Calculated properties

| Formula | Space group | System | Functional | Remark | Result |
|---|---|---|---|---|---|
| a 3-atom W cluster on hydroxylated monoclinic HfO2(-111), with 2.3 terminal OH and 2.3 bridging OH per nm² | - | - | r2SCAN+rVV10 | this method missed its lab check; reactions weren't searched for, so a lower one may exist | energy of the surface-bond-breaking configuration relative to the lowest-energy intact configuration -0.31 eV |
| product complex of the gas-phase ligand exchange MoO2(acac)2 + SiH(CH3)3 → MoH(O)2(acac) + Si(CH3)3(OC(CH3)(CHC(CH3)(O))) | - | singlet; acac: acetylacetonate | PBE0-D3(BJ)//ωB97X-D3(BJ) | not checked against measurements | H − H(separated reactants) at 298 K 3.5 kJ/mol |
| (100) face of Si0.5Ge0.5 with a dimer reconstruction of 2×1 periodicity and one chemisorbed chlorine per dimer atom | - | one impact of a neutral 50 eV Ar atom, incident along the normal, aimed at a point 0.1 Å from the highest atom, which is Cl, on a line that passes 0.10 Å from Cl 2.0 Å above the top and 0.75 Å from Ge at the top, slab at 0 K, depths below the host's highest atom, negative above it | r2SCAN molecular dynamics | one trajectory, not a mean | projectile kinetic energy Ek at time 0.8 fs 50.01 eV; projectile kinetic energy Ek at time 5 fs 49.93 eV; projectile kinetic energy Ek at time 9.2 fs 48.93 eV; projectile kinetic energy Ek at time 13.5 fs 42.19 eV; projectile kinetic energy Ek at time 18.8 fs 12.84 eV; projectile kinetic energy Ek at time 20 fs 6.58 eV |
| h-BN | P63/mmc | Be on B's site next to C on N's site, at the measured lattice, charge 0, spin 1, about C2v symmetry, nucleus: B with 3 N at 1.42 to 1.47 Å, 4.02 Å from the atom with the most spin, mean of 2 alike | HSE | the ground state is unsure | CQ(¹¹B) 3.67 MHz; quadrupole asymmetry parameter 0.11; spin density integrated over the atom's Voronoi cell 0.008 electrons; s-projected spin magnetization within the atom's PAW sphere 0.002 electrons; site-projected net spin of p character (PAW sphere) 0.006 electrons |
| non-crystalline In–Ga–Zn oxide with [In]:[Ga]:[Zn] = 1:3:6 | - | O atom (neighbours Zn at 1.87 Å (which has 4 O), Zn at 1.97 Å (4 O), Zn at 2.03 Å (4 O), In at 2.23 Å (5 O); 3.72 Å from the defect) at an O vacancy (charge +2; the missing O was bonded to 1 In and 3 Zn; nearest metals Zn at 2.0 Å, Zn at 2.0 Å, In at 2.4 Å, Zn at 2.5 Å and Zn at 2.9 Å), 1 eV broadening, energy scale calibrated to ZnO's measured peak | r2SCAN with a full core hole | not checked against measurements; a learned potential made the glass | maximum cross-section σ_max of the 1st of 4 O K-edge absorption peaks 0.94 Mb; absolute height of the 2nd of 4 peaks in the oxygen K-edge absorption spectrum 0.78 Mb; peak absorption cross section σ_peak at the oxygen K edge (3rd peak out of 4) 0.82 Mb; O K-edge absorption cross section at the 4th of 4 peaks 0.46 Mb |
| Al7BN8 | Cm | Y on Al's site, an ordered alloy, on the 4b site with 4 N neighbours at a mean 1.90 Å | DD-RSH-CAM | this charge state isn't settled | Y displacement from the ideal lattice site, charge state 0 0.19 Å |
| the reaction ScCp3(g) + SiH4(g) → ScSi(s) + 3 CpH(g) + 1/2 H2(g) | - | - | CCSD(T) with measured sublimation enthalpies and rev-vdW-DF2's formation energy of the solid | - | enthalpy of reaction at 298 K 1.64 eV |
| amorphous In-Zn oxide (In:Zn = 2:1) | - | In atom (neighbours O at 2.07, 2.08, 2.09 and 2.13 Å; nearest metal Zn at 3.22 Å; 2.43 Å from the defect) at an O vacancy (charge +2; the missing O was bonded to 3 In; nearest metals In at 2.4 Å, In at 2.5 Å, Zn at 2.8 Å, In at 3.2 Å and In at 3.4 Å) | r2SCAN ΔSCF | not checked against measurements; a learned potential made the glass; without the cell's charged background, about 0.2 eV higher per unit of positive charge | In 3d chemical shift in binding energy, referenced to the average of all In sites in the defect-free film 0.43 eV |
| α-cristobalite SiO2(101) slab terminated by 4.9 single Si–OH groups per nm² of surface | - | etch step (*CH2)SiF(CH3)2 + HF(g) + H2O(g) → *CH3 + H2O(g) + SiF2(CH3)2(g) (HF breaking the last Si-C back bond, with H2O as the proton's relay), 1.63 nm² cell | transition-state theory on r2SCAN+rVV10 | this method missed its lab check on barriers | log₁₀ of the surface reaction rate constant k (s⁻¹) from the adsorbed state at 25 °C -18.6; log₁₀ of the surface reaction rate constant k (s⁻¹) from the adsorbed state at 250 °C -5.4; log₁₀ of the surface reaction rate constant k (s⁻¹) from the adsorbed state at 600 °C 1.7 |
| reaction of adsorbed Rh(CH2CHCH2)(CO)2 with adsorbed H to give adsorbed Rh(CO)2 and adsorbed CH3CHCH2 on Rh(111) pre-covered with 9.9 H atoms per nm² | - | 1.01 nm² cell | optB88-vdW//rev-vdW-DF2 | the same calculation in rev-vdW-DF2 missed its lab check on clean surfaces' barriers; the saddle has no imaginary mode on a rigid slab; the barrier may be too low, as DFT didn't follow the whole path; DFT didn't follow the whole path; the saddle is mainly another motion than the bond's breaking | ETS − EIS, with the reactants adsorbed separately as the initial state 1.41 eV |
| OH-terminated m-ZrO2(001) (7.5 bridging OH nm⁻²) | - | surface Zr atom (bonded to 6 O, and to N of the adsorbate; 1.0 Å below the adsorbate-free surface's top heavy atom) beside the adsorbed product of the step O-H* + ZrCp(NMe2)3 → O-Zr(C5H5)(NMe2)2* + HNMe2, coverage 0.93 per nm² | PBEsol ΔSCF on r2SCAN+rVV10 geometries | its lab check passed, but had no case like this; its calibration, in a metal, may not carry over; the product may have lower forms; less sure for a transition metal in a compound | BE(Zr 3d5/2) relative to E_vac of the surface prior to adsorption (single-line experimental calibration) 186.16 eV |
| amorphous In-Ga oxide (In:Ga = 1:1) | - | O atom (bonded to 1 In and 2 Ga; 2.89 Å from the defect) at an O vacancy (charge +2; the missing O was bonded to 1 In and 2 Ga; nearest metals Ga at 1.8 Å, Ga at 2.3 Å, In at 2.5 Å, In at 3.1 Å and In at 3.4 Å) | r²SCAN | such values missed their lab check; a learned potential made the glass | ¹⁷O C_Q 5.65 MHz; η (EFG) 0.20 |
| non-crystalline In–Ga–Zn oxide with [In]:[Ga]:[Zn] = 5:1:3 | - | metal with a share of the trapped electrons at an O vacancy (charge 0) | HSE06 ΔSCF on r2SCAN geometries | not checked against measurements; a learned potential made the glass; some sites may ionize in a larger cell; some sites aren't minima in HSE06 | mean In 3d core-level binding-energy shift over the 9 sites bonded to 5 O (relative to the In mean in the defect-free film) -0.42 eV; avg. ΔBE(Zn 2p) (8 Zn sites, vs. mean Zn BE of the defect-free film) 0.04 eV; ΔEB(Zn 2p) relative to the Zn average in the defect-free film (minimum of 8 Zn sites) -0.25 eV; Zn 2p core-level binding energy shift relative to the Zn average in the defect-free film (maximum over 8 sites where the atom is Zn) 0.48 eV; Zn 2p ΔBE spread (1σ over the 8 selected sites that are Zn) 0.23 eV |
| non-crystalline In–Ga–Zn oxide with [In]:[Ga]:[Zn] = 2:1:3 | - | O atom (bonded to 1 In, 1 Ga and 2 Zn; 3.27 Å from the defect) at an O vacancy holding one H (charge +1; as H on metal; the missing O was bonded to 1 In, 1 Ga and 2 Zn; nearest metals Zn at 1.8 Å, Zn at 1.9 Å, In at 2.2 Å, Ga at 2.3 Å and Zn at 3.4 Å) | LAK on r2SCAN geometries | such values missed their lab check; a learned potential made the glass | ¹⁷O C_Q 2.14 MHz |
| wurtzite AlN | P63mc | Sc on Al's site next to interstitial H, net spin 0 μB at charge +1 and 1 μB at charge 0, in a metastable form at charge +1 | HSE | one charge is never the lowest (negative U); such values missed their lab check | structural relaxation energy of the q = +1 state from the atomic positions of the q = 0 state 3.53 eV; structural relaxation energy of the q = 0 state from the atomic positions of the q = +1 state 1.45 eV |
| trigonal lithium niobate | - | Rh incorporated on the Nb sublattice | DD-RSH-CAM | this charge state isn't settled | dNN(Rh–O) at q = +4 1.77 Å; Rh displacement from the ideal lattice site, charge state +4 0.62 Å |
| clean GaN(10-10) | - | I atom (bonded to Si, and to Ga of the surface; one of 2 alike) of intact adsorbed SiH2I2, coverage 1.01 per nm² | r2SCAN+rVV10 | at best metastable, as a reacted form is lower | d(I–Si) 2.46 Å; r(I_ads–Ga_surf) 3.00 Å; vertical distance above the highest heavy atom of the adsorbate-free surface 2.6 Å |
| gaseous Ta(SiMe3)F4 | - | name: tetrafluoro(trimethylsilyl)tantalum | G0W0@ωB97X-D3(BJ)//ωB97X-D3(BJ) | not checked against measurements | ionisation energy of occupied level 19, counted from the highest, degenerate levels grouped 17.3 eV; ionisation energy of occupied level 20, counted from the highest, degenerate levels grouped 22.4 eV; ionisation energy of occupied level 21, counted from the highest, degenerate levels grouped 23.3 eV; ionisation energy of occupied level 22, counted from the highest, degenerate levels grouped 35.7 eV; ionisation energy of occupied level 23, counted from the highest, degenerate levels grouped 36.5 eV |
| 5-fold site on the ScF3(100) surface | - | ligand transfer F* + AlCl(CH3)2 → CH3* + AlFCl(CH3), which hands CH3 to a top Sc atom (originally bonded to 5 F; already with 2 CH3 in place of as many F), 1.62 nm² cell | r2SCAN+rVV10 | this method missed its lab check on barriers; a lower path may exist; other bonds change too | activation energy of the reverse reaction, measured from the adsorbed products 0.06 eV |
| C on Si's site near the interface of nitrided SiO2 on the polar faces of 4H-SiC | - | 0.9 Å into the amorphous SiO2 from interface 2, the C face, (000-1), of 4H-SiC against nitrided SiO2, at a site bonded to 1 C + 3 O, Fermi level at the VBM of 4H-SiC, against graphite and Si | r²SCAN | one site in one model; includes a wider rearrangement of the stack; not checked against measurements | defect formation energy in charge state 0 5.05 eV |
| rhombohedral perovskite lanthanum aluminate | - | Ca incorporated on the La sublattice adjacent to an O-site vacancy, in its lowest form at each charge | DD-r2SCAN | the pair may not be bound; its two charges lie on unlike sites or axes; not checked against measurements | (0/-) thermodynamic transition level above the valence band edge 4.70 eV |
| H-terminated Si(100)-(2×1) (one H per dimer atom) | - | etch step F2(g) → F (on the site's neighbour Si) + F (on the site's neighbour Si), with the surface's Si-Si and As-Si parted (the first reaction of F2 near the Si-Si back bond of (*Si)2(*SiH)SiH; doped with As; As in place of a subsurface Si, two bonds from the site), 1.18 nm² cell | HSE06-D3(BJ)//r2SCAN+rVV10 | for very heavy doping, and the dopant's effect is uncertain by about 0.1 eV; its k-points omit Γ, so the gap may be too wide | theoretical post-reaction thin-slab bandgap (products adsorbed, surface states included) 1.06 eV |
| adsorbate-free Cu(111) | - | O atom (bonded to C and Ge, and to Cu of the surface; O-C 1.42 Å, O-Ge 2.03 Å, O-surface Cu 1.99 Å; one of 2 alike) of intact adsorbed Ge(OMe)4, coverage 1.14 per nm² | r2SCAN ΔSCF on r2SCAN+rVV10 geometries | not checked against measurements; at best metastable, as a reacted form is lower | core-level O 1s binding-energy shift (relative to O bonded to C and Ge in gaseous Ge(OMe)4, after adding the adsorbate-free surface's work function) -2.63 eV; initial-state part of the O 1s shift (relative to O bonded to C and Ge in gaseous Ge(OMe)4, after adding the adsorbate-free surface's work function) 0.31 eV; final-state (screening) part of the O 1s shift (relative to O bonded to C and Ge in gaseous Ge(OMe)4, after adding the adsorbate-free surface's work function) -2.94 eV |
| H interstitial in amorphous In-Si-O (In:Si = 5:1) | - | - | HISS + transition-state theory with r2SCAN prefactors | a learned potential made the glass; the activation energy is too high, to judge by measurements on In-Ga-Zn oxides | sample-to-sample standard deviation of the diffusion activation energy, charge +1, 100–400 °C 0.16 eV |